Computed values

manganese at the Σ3 (111)[1-10] symmetric tilt grain boundary in fcc copper, substituting for Cu 2.1 Å from the boundary plane, one solute atom per 0.66 nm² by r²SCAN (remark: this method missed its lab check) => segregation energy relative to a substitutional site in bulk Cu (negative = favorable segregation) 0.02 eV